formula & symmetry & case & functional & V/N [Å³ per atom] \\
\hline
orthorhombic FePd$_{3}$Pt$_{5}$ & No. 44 & spin-polarized, FM & hybrid DFT (HSE06) & 14.8 \\